First-principles data

amorphous InGaZnO4, O atom (of a hydroxyl; neighbours Zn at 2.00 Å (which has 4 O), In at 2.17 Å (5 O); H at 0.970 Å; 0.97 Å from the defect) at interstitial H (charge +1; as a hydroxyl; nearest metals Zn at 2.4 Å, Ga at 2.5 Å, In at 2.8 Å, In at 2.9 Å and Zn at 2.9 Å) by r²SCAN with a full core hole (remark: such values missed their lab check; a learned potential made the glass; includes a lasting rearrangement of the glass) → O K-edge XAS onset shift vs. the same atom in the defect-free structure 1.16 eV, O K-edge XANES centroid shift (same atom, with defect minus without) 0.45 eV
In-Ga-Zn oxide (amorphous, 2:1:1 metal atomic ratio), O atom (neighbours In at 2.08 Å (which has 5 O), In at 2.13 Å (6 O), In at 2.16 Å (5 O); 2.86 Å from the defect) at an O vacancy (charge 0; the missing O was bonded to 2 In and 2 Zn; nearest metals Zn at 1.6 Å, Zn at 1.9 Å, In at 2.1 Å, In at 2.5 Å and Ga at 3.4 Å) by LAK with a full core hole on r²SCAN geometries (remark: such values missed their lab check; a learned potential made the glass) → O K-edge XAS onset shift vs. the same atom in the defect-free structure -0.35 eV, O K-edge XANES centroid shift (same atom, with defect minus without) -0.07 eV
In-Ga-Zn oxide (amorphous, 4:1:1 metal atomic ratio), O atom (neighbours In at 2.06 Å (which has 5 O), In at 2.13 Å (5 O), In at 2.21 Å (5 O), In at 2.45 Å (5 O); 2.4 Å from the defect) at an O vacancy (charge +2; the missing O was bonded to 2 In and 2 Ga; nearest metals Ga at 2.2 Å, In at 2.3 Å, In at 2.5 Å, Ga at 2.8 Å and Zn at 3.3 Å) by r²SCAN with half a core hole (remark: such values missed their lab check; a learned potential made the glass; includes a lasting rearrangement of the glass) → O K-edge XAS onset shift vs. the same atom in the defect-free structure 0.12 eV, O K-edge XANES centroid shift (same atom, with defect minus without) -0.18 eV
amorphous In-Ga-Zn oxide (In:Ga:Zn = 1:1:4), O atom (neighbours Zn at 1.95 Å (which has 4 O), Zn at 1.97 Å (3 O), Zn at 2.00 Å (4 O), In at 2.30 Å (5 O); 1.88 Å from the defect) at an O vacancy (charge +2; the missing O was bonded to 1 In and 3 Zn; nearest metals In at 2.0 Å, Zn at 2.4 Å, Zn at 2.4 Å, Zn at 2.5 Å and Zn at 3.1 Å) by r²SCAN with half a core hole (remark: such values missed their lab check; a learned potential made the glass) → O K-edge XAS onset shift vs. the same atom in the defect-free structure -0.37 eV, O K-edge XANES centroid shift (same atom, with defect minus without) -0.15 eV
amorphous In-Ga-Zn oxide (In:Ga:Zn = 5:1:6), O atom (neighbours Zn at 1.89 Å (which has 4 O), Zn at 1.91 Å (4 O), Zn at 2.07 Å (3 O), In at 2.21 Å (7 O); 2.88 Å from the defect) at an O vacancy (charge 0; the missing O was bonded to 1 In and 3 Zn; nearest metals In at 1.5 Å, Zn at 1.5 Å, Zn at 2.4 Å, Zn at 2.9 Å and In at 3.5 Å) by r²SCAN with half a core hole (remark: such values missed their lab check; a learned potential made the glass; it may ionize in a larger cell) → O K-edge XAS onset shift vs. the same atom in the defect-free structure 0.53 eV, O K-edge XANES centroid shift (same atom, with defect minus without) 0.22 eV
a-InZnO (In:Zn = 1:1), O atom (of a hydroxyl; neighbours In at 2.09 Å (which has 5 O), Zn at 2.21 Å (5 O), In at 2.24 Å (6 O); H at 1.005 Å; 1.0 Å from the defect) at interstitial H (charge +1; as a hydroxyl; nearest metals In at 2.5 Å, In at 2.7 Å, In at 2.7 Å, Zn at 2.8 Å and Zn at 2.9 Å) by r²SCAN with a full core hole (remark: such values missed their lab check; a learned potential made the glass; includes a lasting rearrangement of the glass) → O K-edge XAS onset shift vs. the same atom in the defect-free structure 1.96 eV, O K-edge XANES centroid shift (same atom, with defect minus without) 0.97 eV
In-Ga-Zn oxide (amorphous, 5:1:3 metal atomic ratio), O atom (neighbours Ga at 1.82 Å (which has 4 O), Ga at 1.87 Å (3 O), Zn at 2.04 Å (5 O); 3.13 Å from the defect) at an O vacancy (charge 0; the missing O was bonded to 1 Ga and 2 Zn; nearest metals Ga at 1.6 Å, Zn at 1.7 Å, Zn at 1.8 Å, In at 3.0 Å and Ga at 3.4 Å) by r²SCAN with a full core hole (remark: such values missed their lab check; a learned potential made the glass) → O K-edge XAS onset shift vs. the same atom in the defect-free structure -1.09 eV, O K-edge XANES centroid shift (same atom, with defect minus without) 0.21 eV
In-Ga-Zn oxide (amorphous, 1:3:2 metal atomic ratio), O atom (of a hydroxyl; neighbours Zn at 1.97 Å (which has 4 O), In at 2.11 Å (6 O); H at 0.984 Å; 0.98 Å from the defect) at interstitial H (charge +1; as a hydroxyl; nearest metals Zn at 2.5 Å, In at 2.7 Å, Zn at 2.8 Å, Ga at 3.0 Å and Zn at 3.0 Å) by r²SCAN with half a core hole (remark: such values missed their lab check; a learned potential made the glass) → O K-edge XAS onset shift vs. the same atom in the defect-free structure 2.32 eV, O K-edge XANES centroid shift (same atom, with defect minus without) 1.46 eV
In-Ga-Zn oxide (amorphous, 1:1:2 metal atomic ratio), O atom (neighbours Zn at 1.97 Å (which has 4 O), Zn at 2.01 Å (3 O), Zn at 2.03 Å (4 O), In at 2.17 Å (6 O); 3.1 Å from the defect) at an O vacancy (charge 0; the missing O was bonded to 1 Ga and 2 Zn; nearest metals Ga at 1.5 Å, Zn at 1.6 Å, Zn at 2.0 Å, Zn at 3.5 Å and Zn at 3.6 Å) by r²SCAN with a full core hole (remark: such values missed their lab check; a learned potential made the glass) → O K-edge XAS onset shift vs. the same atom in the defect-free structure -0.39 eV, O K-edge XANES centroid shift (same atom, with defect minus without) 0.05 eV
In-Ga-Zn oxide (amorphous, 4:2:3 metal atomic ratio), O atom (neighbours In at 2.05 Å (which has 4 O), In at 2.07 Å (6 O), In at 2.10 Å (5 O); 2.6 Å from the defect) at an O vacancy (charge 0; the missing O was bonded to 1 In, 1 Ga and 1 Zn; nearest metals Ga at 1.5 Å, Zn at 1.6 Å, In at 2.1 Å, In at 3.2 Å and In at 3.4 Å) by LAK with a full core hole on r²SCAN geometries (remark: such values missed their lab check; a learned potential made the glass) → O K-edge XAS onset shift vs. the same atom in the defect-free structure -0.26 eV, O K-edge XANES centroid shift (same atom, with defect minus without) -0.19 eV
In-Ga-Zn oxide (amorphous, 2:2:1 metal atomic ratio), O atom (of a hydroxyl; neighbours Ga at 1.82 Å (which has 4 O), In at 2.13 Å (6 O); H at 1.010 Å; 1.01 Å from the defect) at interstitial H (charge +1; as a hydroxyl; nearest metals Ga at 2.3 Å, Ga at 2.3 Å, Zn at 2.4 Å, Zn at 2.5 Å and In at 2.6 Å) by r²SCAN with half a core hole (remark: such values missed their lab check; a learned potential made the glass; includes a lasting rearrangement of the glass) → O K-edge XAS onset shift vs. the same atom in the defect-free structure 1.13 eV, O K-edge XANES centroid shift (same atom, with defect minus without) 1.43 eV
In-Ga-Zn oxide (amorphous, 2:1:2 metal atomic ratio), O atom (neighbours Ga at 1.85 Å (which has 4 O), Ga at 1.87 Å (4 O), Zn at 2.09 Å (3 O); 3.16 Å from the defect) at an O vacancy (charge 0; the missing O was bonded to 1 In, 1 Ga and 2 Zn; nearest metals Zn at 1.6 Å, Ga at 1.8 Å, Zn at 1.8 Å, In at 2.9 Å and Zn at 3.4 Å) by r²SCAN with half a core hole (remark: such values missed their lab check; a learned potential made the glass) → O K-edge XAS onset shift vs. the same atom in the defect-free structure -0.53 eV, O K-edge XANES centroid shift (same atom, with defect minus without) -0.08 eV
amorphous In-Ga-Zn oxide (In:Ga:Zn = 3:1:1), O atom (neighbours In at 2.09 Å (which has 5 O), In at 2.17 Å (5 O), In at 2.19 Å (5 O); 2.44 Å from the defect) at an O vacancy (charge +2; the missing O was bonded to 4 In; nearest metals In at 2.3 Å, In at 2.4 Å, In at 2.5 Å, In at 2.6 Å and In at 3.6 Å) by LAK with a full core hole on r²SCAN geometries (remark: such values missed their lab check; a learned potential made the glass) → O K-edge XAS onset shift vs. the same atom in the defect-free structure -0.33 eV, O K-edge XANES centroid shift (same atom, with defect minus without) -0.28 eV
a-InGaO (In:Ga = 3:1), O atom (neighbours In at 2.11 Å (which has 4 O), In at 2.19 Å (6 O), In at 2.27 Å (6 O), In at 2.45 Å (5 O); 2.59 Å from the defect) at an O vacancy (charge +2; the missing O was bonded to 3 In; nearest metals In at 2.3 Å, In at 2.5 Å, In at 2.6 Å, In at 2.6 Å and Ga at 3.5 Å) by r²SCAN with a full core hole (remark: such values missed their lab check; a learned potential made the glass) → O K-edge XAS onset shift vs. the same atom in the defect-free structure -0.65 eV, O K-edge XANES centroid shift (same atom, with defect minus without) -0.34 eV
In-Ga-Zn oxide (amorphous, 1:3:6 metal atomic ratio), O atom (neighbours Ga at 1.85 Å (which has 4 O), Zn at 2.01 Å (4 O), Zn at 2.04 Å (3 O), Zn at 2.29 Å (4 O); 3.11 Å from the defect) at an O vacancy (charge 0; the missing O was bonded to 1 In and 2 Zn; nearest metals Zn at 1.6 Å, Zn at 1.7 Å, In at 1.9 Å, Zn at 3.0 Å and Zn at 3.0 Å) by r²SCAN with a full core hole (remark: such values missed their lab check; a learned potential made the glass) → O K-edge XAS onset shift vs. the same atom in the defect-free structure -0.26 eV, O K-edge XANES centroid shift (same atom, with defect minus without) -0.08 eV
In-Ga-Zn oxide (amorphous, 10:1:1 metal atomic ratio), O atom (neighbours Zn at 1.99 Å (which has 4 O), In at 2.17 Å (5 O), In at 2.28 Å (6 O), In at 2.38 Å (6 O); 2.6 Å from the defect) at an O vacancy (charge +2; the missing O was bonded to 3 In; nearest metals In at 2.4 Å, In at 2.6 Å, In at 2.9 Å, In at 2.9 Å and Zn at 3.2 Å) by r²SCAN with a full core hole (remark: such values missed their lab check; a learned potential made the glass) → O K-edge XAS onset shift vs. the same atom in the defect-free structure -0.13 eV, O K-edge XANES centroid shift (same atom, with defect minus without) -0.45 eV
amorphous In2O3, O atom (neighbours In at 2.11 Å (which has 5 O), In at 2.26 Å (5 O), In at 2.26 Å (5 O), In at 2.62 Å (6 O); 2.75 Å from the defect) at an O vacancy (charge 0; the missing O was bonded to 3 In; nearest metals In at 1.5 Å, In at 2.0 Å, In at 2.3 Å, In at 3.4 Å and In at 3.6 Å) by r²SCAN with a full core hole (remark: such values missed their lab check; a learned potential made the glass; it may ionize in a larger cell) → O K-edge XAS onset shift vs. the same atom in the defect-free structure -0.24 eV, O K-edge XANES centroid shift (same atom, with defect minus without) 0.01 eV
In-Ga-Zn oxide (amorphous, 3:1:2 metal atomic ratio), O atom (neighbours Ga at 1.88 Å (which has 3 O), Zn at 1.96 Å (4 O), In at 2.24 Å (5 O), Zn at 2.31 Å (4 O); 2.24 Å from the defect) at an O vacancy (charge 0; the missing O was bonded to 2 In, 1 Ga and 1 Zn; nearest metals Ga at 1.5 Å, In at 1.9 Å, Zn at 2.0 Å, In at 2.6 Å and Ga at 3.0 Å) by r²SCAN with half a core hole (remark: such values missed their lab check; a learned potential made the glass) → O K-edge XAS onset shift vs. the same atom in the defect-free structure -0.43 eV, O K-edge XANES centroid shift (same atom, with defect minus without) -0.55 eV